Simulation summary

When LiCdVO4 [Cmcm, no. 63] (temperature: 300) is calculated with Boltzmann equation in r2SCAN, the average lattice thermal conductivity at 300 K (r2SCAN) is 5.7 W/(m·K), the κ_lat along the lowest-conductivity axis (T = 300 K, BTE, r²SCAN) is 4.56 W/(m·K), the κph anisotropy ratio (max/min, 300 K, r2SCAN-BTE) is 1.38, the average phonon linewidth-to-frequency ratio at 300 K from the Boltzmann transport equation with r2SCAN is 3.8 % and the ratio of coherence conductivity κc to total lattice thermal conductivity κL at 300 K (BTE with the r2SCAN functional) is 6 %.
We ran Boltzmann equation in r2SCAN on NdTaO4 [C2/c] (temperature: 300) and found that its average lattice thermal conductivity at 300 K (r2SCAN) is 4.23 W/(m·K), its κ_lat along the lowest-conductivity axis (T = 300 K, BTE, r²SCAN) is 3.43 W/(m·K), its κph anisotropy ratio (max/min, 300 K, r2SCAN-BTE) is 1.44, its mean relative phonon linewidth at 300 K (r2SCAN) is 2.7 % and its ratio of coherence conductivity κc to total lattice thermal conductivity κL at 300 K (BTE with the r2SCAN functional) is 9 %.